DFT results

Compound  Method  Remark  Result
cubic BeS(111)B on a trigonal CaZn$_2$P$_2$(0001) substrate  r2SCAN+rVV10  -  ideal work of separation 0.993 J/m2; shortest film–substrate distance 2.33 angstrom; interface dipole (ID) 0.715 eV
cubic VN(100)/rhombohedral RbErS$_2$(0001) stack  r2SCAN+rVV10 with HSE06 band edges  this method failed a lab check: a barrier's change between two metals on one substrate; 4f levels left out  electron injection barrier 2.86 eV; hole injection barrier 0.299 eV